First-principles data

Ta_{Ge} (4-fold site) in cubic spinel germanium nitride (substituted fraction x = 1/12) was studied in HSE06 hybrid DFT (remark: doubtful: the run may have ended in a false, metastable or unconverged electronic or spin state), where its calculated gap between filled and empty levels equals 0.000 eV.
Neutral Te_{Cd} (site 1 of 3) in Cd3Mg3S2Te4 (P1) (36-atom cell, μi = μi(pure element)) was studied in HSE06 hybrid DFT (remark: doubtful: it includes the strain energy of another functional's geometry), where its formation energy equals 2.7 eV.
A sheet of ZrF4 was studied in r2SCAN meta-GGA, where its ionization potential equals 10.4 eV.
Within r²SCAN+D3(BJ)-ATM, As_{Si} in rutile-type silica (substituted fraction x = 1/8) is found to have a substitution energy of 7.5 eV.
Within HSE12+SOC, the AgCa2N(001) surface (Cmcm) (film thickness 7.3 Å) is found to have a work function of 2.5 eV.
Within SOGGA, Cs2NaTbCl6 (Fm-3m) is found to have a largest spin moment on one atom of 5.784 μB.
MgBa5 (P4/mmm) was studied in PET-MAD-S 1.6 (machine-learned potential), where its elastic constant C44 equals 8.45 GPa, its Poisson's ratio (Hill average) equals 0.191, its longitudinal speed of sound in a polycrystal equals 2.240 km/s, its transverse speed of sound in a polycrystal equals 1.385 km/s and its elastic Debye temperature equals 117.9 K.
Within r2SCAN meta-GGA, Hf2CuYN4 (Cmcm) is found to have a hole mass (harmonic mean over directions) of 0.589 m_e, a shear modulus (Hill average) of 130.7 GPa, a Young's modulus (Hill average) of 325.4 GPa, a Poisson's ratio (Hill average) of 0.245, a longitudinal speed of sound in a polycrystal of 6.289 km/s and a transverse speed of sound in a polycrystal of 3.657 km/s.
Cr substituting for Nb in NbAu2 (P6/mmm) (1 in 9) was studied in SevenNet-0 (machine-learned potential), where its substitution energy equals 0.5 eV.
Neutral Ge_{i} in AlPt3Ca2Ge4 (P-4m2) (30-atom cell, μi = μi(pure element)) was studied in GGA-PBEsol, where its formation energy equals 2.3 eV.
Within v2-sregTM, a neutral Ca vacancy in Ca3AuAl3Ge2 (P31m) (27-atom cell) is found to have a density of states within about 0.4 eV of the Fermi level of 0.296 states/eV per atom.
Within vdW-DF-C09, MnK2Cl4Br2 (I4/mmm) is found to have a magnetic moment of 0.3 μB/atom.
Sb_{Ge} in Rh3La2Ge (P63/mmc) (substituted fraction x = 1/6) was studied in r2SCAN meta-GGA, where its density of states within about 0.4 eV of the Fermi level equals 0.646 states/eV per atom.
Within r2SCAN meta-GGA, the GaIn4Te4Se(100) surface (Imm2) (film thickness 6.4 Å) is found to have a surface energy of 0.4 J/m2.
Ba2ZnO3 (C2/c) was studied in WC (remark: doubtful: it includes the strain energy of another functional's geometry), where its formation energy equals -2.4 eV/atom.
Pb_{Bi} in Bi4U3 (I-43d) (with 12.5% lead) was studied in GGA-PBEsol, where its lattice constant a equals 9.215 Å, its mean distance from the doped site to its 9 nearest neighbours equals 3.290 Å and its change in volume per atom equals -0.011 %.
Within GGA-PBEsol, Mo_{Cu} (site 1 of 2) in kesterite CZTSe (I-4) (substituted fraction x = 1/8) is found to have a substitution energy of 2.3 eV.
Within GGA-PBEsol, Zn4MgSe4Te (Imm2) is found to have a bulk modulus of 58 GPa.
ZrMnLi2Se4 (P2/m) was studied in GGA-PBEsol (remark: not the ground state), where its density of states within about 0.4 eV of the Fermi level equals 0.257 states/eV per atom, its spin polarisation near the Fermi level equals 29.95 % and its largest spin moment on one atom equals 4.189 μB.
AgBi3O4Br2 (Amm2) was studied in SevenNet-0 (machine-learned potential) (remark: without LO-TO splitting), where its highest zone-center phonon equals 529 cm-1.
Neutral Al_{Cr} in AlCrTiC (P-6m2) (cell size N_atoms = 32) was studied in HISS, where its density of states within about 0.4 eV of the Fermi level equals 0.198 states/eV per atom, its spin polarisation near the Fermi level equals -13.75 %, its net spin moment of the cell equals 13.36 μB and its largest spin moment on one atom equals 2.475 μB.
Bi2SiO5 (Cmc21) was studied in SCAN (remark: doubtful: it includes the strain energy of another functional's geometry), where its formation energy equals -1.9 eV/atom.
Within r2SCAN meta-GGA, neutral Au_{Pd} (next to 10 Au and 2 Pd) in Au7Pd3 (C2/m) (cell size N_atoms = 30) is found to have a mean outward shift of the defect site's first shell of neighbours of 0.018 Å and a largest shift of a host atom of 0.040 Å.
A two-dimensional (2D) nanosheet of Te2As2Se (R-3m) (2-layer slab) was studied in r²SCAN+D3(BJ), where its electron affinity equals 4.1 eV.
Neutral Ir_{Ge} in half-Heusler IrNbGe (48-atom cell, μi = μi(pure element)) was studied in rev-vdW-DF2 (remark: doubtful: it includes the strain energy of another functional's geometry), where its formation energy equals 3.6 eV.
Se_{S} (site 10 of 10) in W3Ta2S10 (P1) (substituted fraction x = 1/20) was studied in EV93, where its density of states within about 0.4 eV of the Fermi level equals 0.316 states/eV per atom.
Within r2SCAN meta-GGA, Ca_{Sr} (3-fold site) in Bi3Sr5 (P63/mcm) (substituted fraction x = 1/20) is found to have a density of states within about 0.4 eV of the Fermi level of 0.267 states/eV per atom.
Neutral V_{C} in ZrTiCN (R3m) (cell size N_atoms = 28) was studied in GGA-PBEsol, where its density of states within about 0.4 eV of the Fermi level equals 0.308 states/eV per atom.
Within r2SCAN meta-GGA, F_{O} in Sc6Y2O (Fm-3m) (substituted fraction x = 1/4) is found to have a density of states within about 0.4 eV of the Fermi level of 1.425 states/eV per atom.
CoLi3O (R-3m) was studied in PET-OMat-S (machine-learned potential) (remark: doubtful), where its volume equals 12 Å³/atom.
Within HISS, Pd4Gd2SiGe3 (Amm2) is found to have a volume of 18 Å³/atom.
A slab model of the (010) surface of Ag3Pt (slab thickness ca. 8 Å, Miller indices {110} in the underlying cubic lattice, Cu substitution at the outermost Ag positions) was studied in HSE06 hybrid DFT, where its calculated band gap equals 0.0 eV.